Calculations on Mn7Ni (space group Pmmm) (+3% (001) biaxial strain) with MEAM (force field) yield an energy relative to the unstrained cell of 7.065 meV/atom and a mean in-plane stress, positive in tension of 2.730 GPa.
Calculations on Na2UO4 (space group Pbam) (under +4.5% shear between [100] and [010]) with DFT (r2SCAN) yield a mean distance to the nearest neighbour of 2.118 Å, a shortest distance from U to its first shell of neighbours of 1.909 Å and a longest distance from U to its first shell of neighbours of 1.928 Å.